transition-state theory on r2SCAN+rVV10 (no better than guessing on published processes) gives the initial uptake of bis(ethylcyclopentadienyl)ruthenium after the inhibitor 1-hexyne (100 Pa; a full layer wherever it stays) on bare Ru(0001) vs. methylated a-SiO$_{2}$ as a SiOCH model (2.8 nm⁻² Si-CH$_{3}$, 1.4 nm⁻² OH) (precursor at 10 Pa) (remark: this method missed its lab check on sticking probabilities; first steps on ideal surfaces, not a film's selectivity; one patch of a glass that a learned potential made; the limits are for a further step that takes 1 s or no time; the slab may have a lower form; this approach missed its lab check on selectivity; uptake on Ru(0001) is rough; uptake on SiOCH may be too high) a lower limit of log10 of the uptake-rate ratio Ru(0001)/SiOCH at 150 °C of -43.7 and an upper bound for the uptake rate on Ru(0001) relative to that on SiOCH, as log10, at 150 °C of -39.8.